{"compound": "periodic (110) heterostructure of alternating SrZrO₃ and BaZrO₃ perovskite layers", "system": "(1/1) cation-plane superlattice, fully relaxed to zero stress, SG P42/nmc, pseudocubic setting a ≤ b, single-domain, 0 K, constant strain", "method": "r2SCAN+rVV10 with PBEsol's Born charges and ε∞", "remark": "not checked against measurements; functionals disagree on whether it's polar", "permittivity between fields of ±1 MV/cm (normal to the layers)": 41.7, "polarization induced by 1 MV/cm (normal to the layers) [μC/cm²]": 3.60, "energy density stored at 1 MV/cm (normal to the layers) [J/cm³]": 1.80}
{"compound": "MFM capacitor at 0 V (ferroelectric: tetragonal P4mm PbZr₀.₅Ti₀.₅O₃ (001), both electrodes: Pt (001))", "system": "16 cation planes thick, ending in (Zr,Ti)O2 below and PbO above, ordered alloy, fcc Pt strained to fit the film, abrupt single-domain model, at the top electrode", "method": "LDA on r2SCAN+rVV10 geometries", "remark": "the same calculation in r2SCAN+rVV10 missed its lab check; includes any change in the interface's bonding", "change in the electron barrier on polarization switching (pointing away from the electrode minus toward it) [eV]": 0.74}
{"compound": "hydroxylated wz-ZnO(0001) (5.6 μ-OH nm⁻²)", "system": "C atom (bonded to 3 H and C; C-C 1.50 Å) of intact adsorbed acetylacetone (enol), coverage 0.92 × 10¹⁴ cm⁻²", "method": "r2SCAN+rVV10", "remark": "the slab has an unscreened polarization field; at best metastable, as a reacted form is lower; a bond of the surface opens", "bond length C-H [Å]": 1.09, "height above the adsorbate-free surface's top heavy atom [Å]": 1.7}
{"compound": "a C vacancy near the interface of Al2O3 on 4H-SiC(0001)", "system": "1.4 Å into the 4H-SiC from interface 1, the Si face, (0001), of 4H-SiC against Al2O3, at a site bonded to 4 Si, Fermi level at the VBM of 4H-SiC, against graphite", "method": "r2SCAN", "remark": "one site in one model; the defect moves or rebonds away from this site; not checked against measurements", "formation energy (charge +2) [eV]": 1.54, "formation energy (charge +1) [eV]": 3.17}
{"compound": "gas-phase dissociative ionization e⁻ + AlMe2(OPh) → AlMe(OPh) + CH3⁺ + 2 e⁻", "method": "CCSD(T)//ωB97X-D3(BJ)", "remark": "not checked against measurements", "thermochemical threshold energy at 0 K [eV]": 13.37}
{"compound": "2H-decorated Si vacancy near the Si₂N₂O/Si(001) interface", "system": "3.5 Å deep in Si, measured from interface 1", "method": "HSE06", "remark": "one site in one model; a broken-symmetry spin state; an unsure charge correction; not checked against measurements", "binding energy (positive if bound) relative to 2 separate atoms of interstitial H 8.4 Å into the Si (Fermi level at the VBM of Si) [eV]": 4.94, "binding energy (positive if bound) relative to 2 separate atoms of interstitial H 8.4 Å into the Si (Fermi level at mid-gap of Si) [eV]": 5.45}
{"compound": "pristine (111) facet of Pt", "system": "ordered monolayer of the phosphonic acid C12H24F3O3P (R-PO(OH)2 → RPO3H* + ½ H2, R = 12,12,12-trifluorododecyl), grafting density 4.28 molecules/nm², 2 per simulation cell", "method": "rev-vdW-DF2", "remark": "this kind of calculation missed its lab check; such tilts were far too large", "mean tilt of the tails from the surface normal [degrees]": 38.5}
{"compound": "Ga7AlAs8", "space_group": "F-43m", "system": "Ru on Ga's site, an ordered alloy, on the 4a site with 4 As neighbours at a mean 2.46 Å", "method": "r2SCAN with HSE06 band edges", "highest stable charge [e]": 1, "lowest stable charge [e]": -1}